Computed values

SiC in F-43m, Si-site Cr in the core of the 90° Si-core Shockley partial, Burgers vector 1/6⟨112⟩, line along ⟨110⟩, glide plane (111), core structure: glide set, with the double-period reconstruction, one defect per 12.3 Å of line | r2SCAN meta-GGA | nearest-neighbour distance of Cr in the bulk, charge state 0 1.95 Å | q_Löwdin(Cr), bulk, defect charge 0 1.10 e | m_Hirshfeld(Cr) in the bulk, q = 0 1.93 μB | V_rel in bulk (charge state 0) 2.9 Å^3